First-principles data

Randomly placed Ru atoms on Ni sites in NiAl (space group Pm-3m) (6.1 per 100 lattice sites, or 12% of the Ni sites) was studied in GGA-PBEsol, where its shortest distance from Ru to the nearest Ru equals 2.93 Å, its shortest distance from Ru to the nearest Ni equals 2.81 Å, its shortest distance from Ru to the nearest Al equals 2.48 Å, its shortest distance from Ni to the nearest Ni equals 2.79 Å, its shortest distance from Ni to the nearest Al equals 2.42 Å and its shortest distance from Al to the nearest Al equals 2.78 Å.
Randomly distributed substitutional Ru on Ta sites in cubic Ta (space group Im-3m, No. 229) (3.0 defects per 100 lattice sites) was studied in GGA-PBEsol, where its shortest distance from Ru to the nearest Ru equals 2.91 Å, its shortest distance from Ru to the nearest Ta equals 2.73 Å and its shortest distance from Ta to the nearest Ta equals 2.77 Å.